orthorhombic BeHg2SeTe2 (No. 44)
functional: mTASK
theoretical electronic band gap: 0.90 eV

orthorhombic NbWPtCu (No. 25)
functional: r2SCAN+D3(BJ)-ATM
DOS within ~0.2 eV of EF: 0.642 states/eV per atom
average Fermi velocity: 4.135 10⁵ m/s